Simulation summary

[r²SCAN] Sr2Ni5Ge3(10-17) surface (space group R-3m, #166), ISPIN = 1: surface energy = 1.2 J/m2
[r²SCAN] Y3C2Cl(0001) surface (space group P-3m1, #164): surface energy = 0.6 J/m2
[r²SCAN] Lu2Al3C3N(10-11) surface (space group P6_3/mmc, #194) (remark: may be polar): surface energy = 2.1 J/m2
[r²SCAN] Zr2B2N(01-15) surface (space group R-3m, #166): surface energy = 2.0 J/m2
[r²SCAN] MgNi(110) surface (space group Pm-3m, #221): surface energy = 1.3 J/m2
[r²SCAN] BiSc2O2(101) surface (space group I4/mmm, #139): surface energy = 0.8 J/m2
[r²SCAN] ThB12(331) surface (space group Fm-3m, #225): surface energy = 2.5 J/m2
[r²SCAN] Ba2PbTiO6(211) surface (space group P4mm, #99) (remark: may be polar): surface energy = 1.1 J/m2